Simulation summary

* cubic ScCo3B (Pm-3m): BEEF-vdW E_form -0.4 eV/atom
* Mg2PbSiBi4 (I-4): r2SCAN+SOC DOS near EF (about ±0.2 eV) 0.135 states/eV per atom
* monoclinic ordered CuGaSe0.5Te1.5 (C2), under biaxial strain of -3.6% in the (001) plane: DFT-PBEsol lowest optical phonon frequency at Γ (imaginary shown as negative) 52.23 cm-1
* tetragonal ordered K0.5Na0.5MgAs (P4mm): r2SCAN+D4 cell volume per atom 25 Å³/atom